Crystal; Symmetry; Theory; Calculated onset above band gap [eV]; Onset of direct absorption at 10 per μm [eV]; Direct absorption at 589 nm [per μm]; Efficiency of an ideal solar cell 0.5 μm thick by direct absorption [%]
Na2RhCuH6; P-3m1; r2SCAN shifted to the HSE06 gap; 0.30; 2.81; 1.3; 15.7